DFT-PBEsol predicts that Si5C (space group Cm, No. 8) has a DOS within ~0.4 eV of EF of 0.088 states/eV per atom.